CeV2 in P6/mmm
functional: HSE12s
computed band gap: 0.00 eV

Ni2CuAuTe8 in C2/m, no. 12
functional: PBEsol+DMFT
computed band gap: 0.00 eV

LaIr2GeSi in I4mm
functional: PET-OMat-S (machine-learned potential)
bulk modulus: 134 GPa

CsClF2 in P63/mmc
functional: BLYP
energy of formation: -1.93 eV per atom

PtNiAl2 in P4/mmm, P4/mmm order with 33% unlike pairs
functional: r²SCAN
volume: 13.1 Å³ per atom

Ag3AuZn2O8 in P-1, no. 2
functional: optB88-vdW
hole mass (harmonic mean over directions): 2.664 m_e

ScIr2Hf in Fm-3m, no. 225
functional: GW (G0W0 from PBE)
computed band gap: 0.00 eV

CoPt3Ni2Si3 in Imm2, no. 44
functional: r²SCAN
lattice constant a: 2.872 Å
lattice constant b: 4.259 Å
lattice constant c: 19.69 Å
density: 11.66 g/cm³
mean distance to the nearest neighbour: 2.341 Å
shortest distance from Ni to its first shell of neighbours: 2.236 Å

VTa8 in I4/mmm, no. 139
functional: PBEsol
volume: 17.2 Å³ per atom

1T-tantalum disulfide, +1% [11-20] uniaxial strain
functional: r2SCAN+D3(BJ)
lattice constant a: 3.366 Å
lattice constant c: 5.906 Å
density: 6.979 g/cm³
mean distance to the nearest neighbour: 2.464 Å
shortest distance from Ta to its first shell of neighbours: 2.464 Å
longest distance from Ta to its first shell of neighbours: 2.469 Å
measured: unstrained TaS2 (1s, P-3m1): density 7.16 g/cm³ (x-ray); unstrained TaS2 (octahedral coordination, P-3m1): a = 3.36, c = 5.9 Å

Ba2SnZr3O9 in P4/mmm, no. 123
functional: MACE-MPA-0 (machine-learned potential)
energy of formation: -3.06 eV per atom

Ba2Ru2O7 in Fd-3m, no. 227
functional: SevenNet-0 (machine-learned potential)
energy of formation: -1.56 eV per atom

CoNi in P4/nmm, no. 129
functional: r²SCAN
energy of formation: -0.01 eV per atom

BaTiP2 in P4/nmm, no. 129
functional: PET-OMat-S (machine-learned potential)
energy of formation: -1.06 eV per atom

La4Cu4O4SSe3 in P4mm, no. 99, -0.8% [110] uniaxial strain
functional: HSE06
computed band gap: 2.77 eV

TiMo3Se2Te6 in P3m1, no. 156
functional: rev-vdW-DF2
energy of formation: -0.44 eV per atom